Calculated properties

transition-state theory on r²SCAN+rVV10 gives the reaction Si-N + NH3 → Si-NH2 + H-N of one molecule with one Si-N bond in glassy Si3N4 (for one representative 1.74 Å Si–N bond, attacked Si coordinated by 4 N, leaving N by 3 Si, at 109° and 130° to the breaking bond) (remark: not checked against measurements; a learned potential made the glass; other bonds change too; the attacked bond doesn't fully break; a higher saddle may lie on the way; no tunnelling or back reaction) a base-10 logarithm of the per-bond reaction rate in s⁻¹ under equilibrium with the gas phase (p = 1 bar, T = 400 °C) of -16.2 and a base-10 logarithm of the per-bond reaction rate in s⁻¹ under equilibrium with the gas phase (p = 1 bar, T = 900 °C) of -7.3.
LAK on r²SCAN geometries predicts that an O atom (bonded to 3 In at 2.02 to 2.10 Å) in non-crystalline In–Ga–Zn oxide with [In]:[Ga]:[Zn] = 2:2:1 (defect-free quenched configuration #4) (remark: such values missed their lab check; a learned potential made the glass) has a ¹⁷O C_Q of 3.88 MHz.
RPBE//rev-vdW-DF2 gives the elementary step CCCC* → CCC* + C* on the Si-terminated (111) surface of C54-TiSi2 (remark: not checked against measurements; the surface itself rearranges) an energy change of the surface reaction, each species adsorbed on its own of -0.28 eV.
TASK on r²SCAN geometries gives ZnO (P63mc) with Sb on 1.39% of the Zn sites (5.9×10²⁰ cm⁻³) (periodic array of neutral dopants, at the undoped r2SCAN lattice, site symmetry 3m, no spin-orbit coupling) (remark: the same calculation in HSE06 missed its lab check; another form is close in energy, and other methods may prefer it) an optical effective mass along the c axis (undoped host, rigid bands, same electron concentration) of 0.386 m0 and a Drude effective mass transverse to the c axis of the dopant-free host with the same number of electrons in rigid bands of 0.404 m0.